Calculated properties

Crystal & Space group & System & Theory & Volume [Å³/atom] \\
\hline
AgAu & No. 51 & - & EAM (force field) & 16.9 \\
La$_{3}$BiSe$_{3}$ & No. 12 & - & hybrid DFT (HSE06) & 36.7 \\
ordered Sn$_{0.5}$Ge$_{2.5}$N$_{4}$ & No. 216 & (001) plane strained biaxially by -0.8% & DFT (PBEsol) & 10.4 \\
NbW & No. 227 & - & DFT (PBEsol) & 16.4 \\